Calculated properties

compound & symmetry & system & method & remark & result \\
\hline
Cs2PbS2O8 & R-3m & - & LDA & - & heat of formation -2.05 eV per atom \\
GaAl3As3Sb & P3m1 & +2.4% biaxial strain in the (0001) plane & r2SCAN & without LO-TO splitting & highest-frequency Γ mode without LO–TO splitting 366 1/cm \\
Ga$_{5}$N$_{2}$As$_{3}$ & R3m & - & r2SCAN & - & volume per atom 18.0 Å^3/atom \\
In$_{3}$BP$_{4}$ & Amm2 & - & HSE06 & - & calculated direct band gap 0.729 eV \\
Hg6SeSTe4 & C2 & - & PBEsol & - & volume per atom 28.2 Å^3/atom \\
Fe$_{2}$Rh & Fd$\bar{3}$m & - & rSCAN & - & volume per atom 12.7 Å^3/atom \\
RbRhS$_{2}$ & P$\bar{3}$m1 & - & PBEsol & - & C13 39.50 GPa; C33 117.4 GPa; C44 31.58 GPa; Voigt-Reuss-Hill Poisson ratio ν$_{VRH}$ 0.279; longitudinal wave velocity of the polycrystalline aggregate 4.900 km/s; aggregate shear-wave velocity V$_{S}$ 2.712 km/s \\
Ba$_{2}$Sr$_{2}$P$_{2}$O & I4/mmm & - & GAM & - & bulk modulus K 44 GPa \\
TiIrZnAl & F$\bar{4}$3m & - & r2SCAN+D3(BJ)-ATM & - & volume per atom 14.2 Å^3/atom \\
Ga$_{5}$N$_{2}$As$_{2}$Sb & R3m & - & SevenNet-0 (machine-learned potential) & - & lowest q = 0 optical phonon frequency ν$_{opt}$ (minus sign if imaginary) 28.52 1/cm \\
Hf2RhAu3 & P4mm & +1% uniaxial strain along [110] & r2SCAN & - & lowest q = 0 optical phonon frequency ν$_{opt}$ (minus sign if imaginary) 64.90 1/cm \\
FrPtF$_{6}$ & R$\bar{3}$m & +2% biaxial strain parallel to (0001) & r2SCAN & - & crystallographic density D$_{x}$ 5.687 g/cc; nearest-neighbor distance averaged over all atoms 2.075 Å; minimum first-shell distance around F 1.900 Å; longest F–neighbour distance in the first coordination sphere 1.900 Å \\
ZrCrAu$_{8}$ & P4/m & - & r2SCAN & - & net magnetic moment μ 0.36 μB/atom \\
YZrCu$_{2}$Ga$_{2}$ & P$\bar{6}$m2 & - & r2SCAN & - & volume per atom 17.9 Å^3/atom \\
MnRu$_{2}$Bi & Fm$\bar{3}$m & cell parameters taken from MnRu$_{2}$Sb & PBEsol & - & net magnetic moment μ 1.01 μB/atom \\
CaLaS$_{2}$F & P4/nmm & - & r2SCAN & - & effective mass of electrons 0.46 m0 \\
FeMn$_{2}$Pt$_{2}$Ni$_{4}$ & Immm & - & r2SCAN & not the ground state; doubtful & bulk modulus K 182 GPa \\
Ti$_{3}$RuAl$_{2}$N$_{2}$ & P3m1 & - & PBEsol & - & DOS within ~0.2 eV of E$_{F}$ 0.602 states/eV per atom; G$_{H}$ 98.17 GPa; E$_{VRH}$ 245.3 GPa; C11 282.2 GPa; C12 95.49 GPa; C13 103.4 GPa \\
PdPt2Te3Se3 & R3 & - & r2SCAN+rVV10+SOC & - & DOS within ~0.2 eV of E$_{F}$ 0.373 states/eV per atom \\
InGa$_{4}$AlN$_{6}$ & P3m1 & - & PBEsol & - & hole effective mass (harmonic mean over directions) 0.595 m0; G$_{H}$ 93.87 GPa; E$_{VRH}$ 239.4 GPa; C11 311.8 GPa; C12 119.0 GPa \\
YScIn2N4 & I-4m2 & - & r2SCAN & - & calculated band gap 1.57 eV \\
LaPdZnGa$_{2}$ & I$\bar{4}$m2 & - & PET-OMat-S (machine-learned potential) & - & heat of formation -0.65 eV per atom \\
Rb$_{2}$Li$_{2}$ZnCdSe$_{4}$ & C222 & - & r2SCAN+D3(BJ)-ATM & - & volume per atom 25.1 Å^3/atom \\
C15 TiCo2 & Fd-3m & +3% biaxial strain in the (110) plane & HSE12 & without LO-TO splitting & highest-frequency Γ mode without LO–TO splitting 377 1/cm \\